Calculated properties

Within r2SCAN on r2SCAN+rVV10 geometries, a surface Cu atom (bonded to 9 Cu, and to O of the adsorbate; 0.1 Å above the adsorbate-free surface's top heavy atom) beside intact adsorbed SiPh(OMe)3 on bare Cu(111) (coverage 0.67 per nm²) is found to have a Bader charge of Cu (ground state) of 0.10 e and a Bader charge of Cu (with the core hole, counting its charge) of 0.60 e.
Cu-site Mg adjacent to an O vacancy defect (MgCu–VO) in cuprite (cuprous oxide) (charge -1, atom: Cu with 1 O at 1.94 Å and 3 Cu at 2.41 to 2.48 Å, bonded to the defect's own Cu) was studied in DFT (r2SCAN), where its Bader charge of Cu (ground state) equals 0.20 e and its change in the Bader charge of Cu (from the perfect crystal) equals -0.35 e.